Computed values

Within PBEsol ΔSCF on r2SCAN geometries, the S_O–Vac_O complex in β-Ga2O3 (No. 12) (charge 0, on the O site with 3 Ga at 1.84 to 1.94 Å, atom: S with 3 Ga at 2.23 to 2.27 Å and 4 O at 2.84 to 2.87 Å, part of the defect) (remark: such values missed their lab check, which had only other elements) is found to have a S 2p core-level binding energy shift relative to substitutional S on the O site in charge state 0 of -0.31 eV. Within r2SCAN ΔSCF, a H_i center in molybdenite (MoS2) (No. 194) (2H polytype, at the measured lattice, charge -1, atom: S with 1 H at 1.44 Å and 3 Mo at 2.43 to 2.74 Å, 1.4 Å from the defect) (remark: such values missed their lab check, which had only other elements) is found to have a S 2p XPS chemical shift relative to the defect-free host of 0.01 eV, a S 2p initial-state CLS vs. defect-free bulk of -0.09 eV and a final-state relaxation contribution to the S 2p BE shift from the perfect-lattice value of 0.10 eV. Within HSE06 ΔSCF on r2SCAN geometries, the C_S–C_S complex in 2H-WS2 (2H polytype, at the measured lattice, charge -2, atom: S with 3 W at 2.39 to 2.42 Å, 3.2 Å from the defect) (remark: such values missed their lab check, which had only other elements) is found to have a S 2p XPS chemical shift relative to the defect-free host of -1.04 eV. Within r2SCAN ΔSCF, the B_Si–S_O complex in α-quartz SiO2 (No. 154) (charge -1, atom: S with 1 B at 2.02 Å and 1 Si at 2.04 Å, part of the defect) (remark: such values missed their lab check, which had only other elements) is found to have a S 2p core-level binding energy shift relative to substitutional S on the O site in charge state 0 of -2.09 eV, an initial-state contribution to the S 2p core-level shift relative to substitutional S on the O site in charge state 0 of -1.95 eV and a final-state component of the S 2p CLS (vs. S_O with q = 0) of -0.14 eV.